Q: What does HSE06 hybrid DFT give for BiTlF6 (R-3) (+2.4% biaxial strain in the (10-10) plane)?
A: The theoretical band gap Eg is 3.50 eV.

Q: What does HSE06 hybrid DFT give for Sr4PBiO (I4mm)?
A: The theoretical band gap Eg is 1.67 eV.

Task: estimate the HISS result for Y2Cu2Sn (P2/m).
Answer: theoretical band gap Eg 0.00 eV

Task: estimate the HSE06 hybrid DFT result for ordered Hg0.25Zn0.75S (R3m).
Answer: theoretical band gap Eg 1.88 eV

Q: What does rev-vdW-DF2 give for Rb2NaInBr4 (P2/m)?
A: The theoretical band gap Eg is 2.92 eV.

Task: estimate the vdW-DF2 result for Sc2AuGa3 (P3m1).
Answer: theoretical band gap Eg 0.00 eV

Task: estimate the r2SCAN meta-GGA result for MgPb2Sn2S5 (Imm2) (on the lattice of MgPb2Sn2Se5) (remark: doubtful: the cells may differ in a second way, such as a distortion that only some of them made, so their differences needn't come from the stated change).
Answer: theoretical band gap Eg 0.80 eV

Task: estimate the TPSSh result for Sc2InAlN4 (P4mm).
Answer: theoretical band gap Eg 0.95 eV

Q: What does DFT (PBEsol) give for CsIBr2 (R-3m)?
A: The theoretical band gap Eg is 1.79 eV.

Q: What does HSE06 hybrid DFT give for ScAgTe2 (R3m)?
A: The theoretical band gap Eg is 1.02 eV.

Task: estimate the HSE06 hybrid DFT result for WMo2Se2Te4 (P-6m2) (-1.5% biaxial strain in the (0001) plane).
Answer: theoretical band gap Eg 1.10 eV

Q: What does DFT (PBEsol) give for ZnGeSb (P-3m1)?
A: The theoretical band gap Eg is 0.00 eV.

Task: estimate the DFT-LDA result for CsInSe (C2/m).
Answer: theoretical band gap Eg 0.83 eV

Task: estimate the optB88-vdW result for HfPt2Se4Te2 (P-3m1).
Answer: theoretical band gap Eg 0.00 eV

Q: What does HSEsol give for Au5SiP (P4/mmm)?
A: The theoretical band gap Eg is 0.00 eV.

Task: estimate the r2SCAN meta-GGA result for Mg3S2Se (R3m).
Answer: theoretical band gap Eg 3.50 eV

Task: estimate the DFT-LDA result for V2TiSiC4 (P3m1) (+2.25% uniaxial strain along [0001]).
Answer: theoretical band gap Eg 0.00 eV

Task: estimate the DFT (PBEsol) result for Ti4WNi3 (P4/mmm).
Answer: theoretical band gap Eg 0.00 eV

Task: estimate the DFT (PBEsol) result for AsGa3N4 (R3m) (on the lattice of InGa3N4).
Answer: theoretical band gap Eg 0.00 eV

Q: What does PBEsol+SOC give for MgZr3N4 (I4/mmm)?
A: The theoretical band gap Eg is 0.00 eV.

Q: What does r2SCAN+SOC give for Pb4Zn2Se5Te (P-3m1) (on the lattice of Pb4Cd2Se5Te)?
A: The theoretical band gap Eg is 0.00 eV.

Q: What does r2SCAN+rVV10 give for HfVW2 (Cmmm)?
A: The theoretical band gap Eg is 0.00 eV.

Task: estimate the r2SCAN+D3(BJ) result for Zr4N3 (Cmmm) (on the lattice of Ti4N3).
Answer: theoretical band gap Eg 0.00 eV

Q: What does HSE06 hybrid DFT give for WMoRhAg (Pmmm)?
A: The theoretical band gap Eg is 0.00 eV.